## Pd3Ag (space group P6_3/mmc), (0001) slab, 9.1 Å thick layer
SOGGA results
theoretical band gap: 0.00 eV